dissociation of adsorbed SiClCH3 into adsorbed CH3 and SiCl on the Si-terminated Mo5Si3(110) surface by rev-vdW-DF2 -> carbon-silicon distance in the activated complex (bond being broken) 2.27 angstrom, imaginary frequency of the transition state (magnitude, rigid slab) 316 1/cm, net Bader charge on the adsorbate in the activated complex -0.43 e, ZPE difference between transition state and initial state -0.05 eV